First-principles data

HfO$_{2}$ (orthorhombic, (100) orientation) on Al$_{2}$O$_{3}$ (amorphous), O atom (bonded to 3 Al at 1.83 to 1.92 Å and 1 Hf at 2.38 Å; 0.8 Å into the amorphous Al2O3 from the interface) in a stack
functional: HSE06
remark: one small model of the interface
oxygen partial atomic charge (IAO scheme, ground state): -0.88 e

non-crystalline In-Zn oxide of metal composition In:Zn = 1:2, O atom (bonded to 2 In and 2 Zn; 3.45 Å from the defect) at interstitial H (charge -1; as H on metal; nearest metals Zn at 1.7 Å, Zn at 1.8 Å, In at 2.1 Å, Zn at 3.1 Å and Zn at 3.7 Å)
functional: LAK on r²SCAN geometries
remark: such values missed their lab check; a learned potential made the glass; usually not the lowest form at this charge
C_Q(¹⁷O): -0.94 MHz

amorphous Al$_{2}$O$_{3}$ with 7.2 OH per 100 Å² of surface, reaction Ru(dmbd)(CO)3 → Ru(dmbd)(CO)2* + CO (Ru(dmbd)(CO)3 = tricarbonyl(2,3-dimethylbutadiene)ruthenium), supercell area of 1.11 nm²
functional: r²SCAN+rVV10
remark: one patch of a glass that a learned potential made; the slab has a lower form
Ru–O bond length of the newly formed bond in the product: 2.22 angstrom

Hf(NMe2)4 adsorbed on bare wurtzite ZnO(10-10), molecularly adsorbed at 0.54 per nm²
functional: r²SCAN+rVV10
net QTAIM charge of the adsorbate: 0.28 e
adsorption-induced vacuum level shift: -0.78 eV